When GaAl7N8 (gallium aluminum nitride) (No. 156) (at 1.5 GPa) is calculated with DFT-PBE, the harmonic average of the effective mass of holes over crystal directions is 0.799 m_0.
We ran DFT-r2SCAN on Ge3SiO8 (No. 12) (-1.6% uniaxial strain parallel to [001]) and found that its harmonic average of the effective mass of holes over crystal directions is 1.309 m_0, its E(ε) − E(0) is 1.746 meV atom⁻¹ and its uniaxial stress (+ tensile, − compressive) is -3.918 GPa.